DFT results

an N dangling bond (backed by two Al and one Ga) with Se in place of the N near the interface of SiO2 on the polar faces of Al0.25Ga0.75N (1.0 Å into the Al0.25Ga0.75N from interface 2, the N face, (000-1), of Al0.25Ga0.75N against SiO2) was studied in DFT (r2SCAN) (remark: one site in one model; not checked against measurements), where its passivation reaction energy (negative if exothermic) exchanging atoms with trigonal Se and N2 molecules (Fermi level at mid-gap of Al0.25Ga0.75N) equals 0.10 eV.